DFT results

When Ga on Al's site next to S on N's site in wurtzite AlN (P63mc) is calculated with PBE0, the (1+/0) defect level above the top of the valence band is 5.57 eV and the acceptor ionization energy (0/1−) is 5.67 eV.

When a magnesium–titanium defect pair (Mg_Zr–Ti_Zr) in monoclinic ZrO2 is calculated with DFT-HSE06, the (0/2−) defect level above the top of the valence band is 1.35 eV, the (0/2−) defect level below the bottom of the conduction band is 3.86 eV, the (2−/3−) defect level above the top of the valence band is 4.25 eV and the (2−/3−) defect level below the bottom of the conduction band is 0.95 eV.